Computed values

We ran HSE on the vacancy-C pair (V_B–C_N) in zinc blende boron nitride (charge 0, spin 1, about C3v symmetry, nucleus: B with 4 N at 1.53 to 1.58 Å, 1.53 Å from the atom with the most spin, mean of 6 alike) (remark: in a test radical the isotropic part was over 25% off the all-electron value) and found that its principal ¹¹B hyperfine value (smallest in size) is -4.83 MHz, its principal ¹¹B hyperfine value (middle in size) is -8.77 MHz, its principal ¹¹B hyperfine value (largest in size) is -9.58 MHz and its core-polarization part of the isotropic ¹¹B hyperfine coupling is 0.68 MHz.